When Ga2Ca4N (I41/amd, tetragonal) is calculated with r2SCAN (remark: without LO-TO splitting), the highest zone-center phonon frequency is 416 cm⁻¹. When Cu3Ca2 (P-3m1, trigonal) is calculated with vdW-DF-cx (remark: without LO-TO splitting), the highest zone-center phonon frequency is 251 cm⁻¹. When Ti2CaN3 (Immm, orthorhombic) is calculated with PET-MAD-S 1.6 (machine-learned potential) (remark: without LO-TO splitting), the highest zone-center phonon frequency is 614 cm⁻¹. When AlZn2Ca4 (R-3m, rhombohedral) is calculated with LDA (remark: without LO-TO splitting), the highest zone-center phonon frequency is 240 cm⁻¹.